Task: estimate the r2SCAN meta-GGA result for ideal β-cristobalite GeO2 in Fd-3m.
Answer: cell parameter a 7.918 Å, calculated density 2.800 g/cm³, average nearest-neighbor distance ⟨dNN⟩ 1.714 Å and Ge–neighbour distance averaged over the 4 closest atoms 1.714 Å
Experiment gives GeO2 (tetragonal, P42/mnm) a density of 6.239 g/cm³ (298 K).

Task: estimate the GW (G0W0@HSE06) result for SiSe2 in Ibam (at 2 GPa).
Answer: computed band gap 3.1 eV
In experiments on SiSe2 (phase not stated) at ambient pressure, the band gap is 2.4 eV.

Task: estimate the DFT (PBEsol) result for Ta3NbPd4 in I4/mmm.
Answer: formation energy from the elements -0.3 eV atom⁻¹

Task: estimate the HSE06 hybrid DFT result for MnP-type PdSi in Pnma (-3% isotropic strain within the (001) plane).
Answer: computed band gap 0.0 eV
As measured, unstrained PdSi (B31, Pnma) has a band gap of 0 eV (a metal, no gap).

Task: estimate the rVV10 result for CoSn in P63/mmc (remark: without LO-TO splitting).
Answer: highest optical phonon frequency at Γ 203 cm^-1

Q: What does HSE06 hybrid DFT give for Ga5SbAs4 in I-4?
A: The lowest optical phonon frequency at Γ (imaginary shown as negative) is 85.36 cm^-1.

Q: What does DFT-LDA give for Mg2NbN3 in C2/c?
A: The formation energy from the elements is -1.5 eV atom⁻¹.

Task: estimate the HLE17 result for SrPbTeO6 in P312 (+1.5% [0001]/[11-20] shear strain).
Answer: computed minimum direct band gap 2.388 eV

Task: estimate the DFT-LDA result for LuAsS2 in Cm (remark: doubtful: it includes the strain energy of another functional's geometry).
Answer: formation energy from the elements -1.3 eV atom⁻¹

Q: What does HSE06 hybrid DFT give for CsK2As in Fm-3m?
A: The computed minimum direct band gap is 1.455 eV.

Q: What does WC give for zinc-blende BeS in F-43m (-2% biaxial strain in the (110) plane)?
A: The computed minimum direct band gap is 5.328 eV.

Q: What does DFT (PBEsol) give for SrCaMgPSb in Cmc21 (remark: doubtful)?
A: The εs is 16.

Q: What does r2SCAN meta-GGA give for BaSrZnB2O6 in Cm?
A: The Zn-site bond length averaged over the 6 nearest neighbours is 2.154 Å.

Task: estimate the WC result for BaHBrCl in Pm.
Answer: atomic volume 26 A^3/atom

Q: What does DD-RSH-CAM give for K2PtF4Cl2 in I4/mmm?
A: The computed band gap is 6.0 eV.

Task: estimate the DFT (PBEsol) result for CoPdAg2In in P3m1 (+2.4% biaxial strain in the (0001) plane) (remark: without LO-TO splitting).
Answer: highest optical phonon frequency at Γ 188 cm^-1